Simulation summary

Q: What does r2SCAN+rVV10 give for Pd_4/α-cristobalite SiO₂(101) with 4.9 single Si–OH groups per nm² (lowest form found, unreacted with the surface) (remark: this method missed its lab check; may include a change of the surface itself; rests on an intact structure that is metastable against reacting with the surface)?
A: The adatom detachment energy (one atom, final state an isolated adatom) is 1.88 eV.